{"formula": "GaP", "sg": "R-3m", "case": "neutral P-on-Ga antisite, 28-atom cell, Ga-rich", "xc": "PBE", "energy of formation [eV]": 2.7}
{"formula": "erlichmanite (osmium disulfide)", "case": "neutral S on the Os site, 24-atom simulation cell", "xc": "PBE", "mean radial displacement of the defect's first coordination shell (positive outward) [Å]": 0.137, "largest host-atom relaxation distance [Å]": 0.144}
{"formula": "full-Heusler Co2CrSi", "case": "substitutional As impurity at the Si site, 1-in-8 replacement", "xc": "PBE", "unit-cell edge length a [Å]": 5.652, "avg. dopant–NN distance (8 neighbors) [Å]": 2.464, "change in average atomic volume [%]": 0.928}
{"formula": "MnNi2Si", "sg": "Fm-3m", "case": "(110) surface, 4.0 Å film", "xc": "PBE", "surface energy [J m⁻²]": 1.5}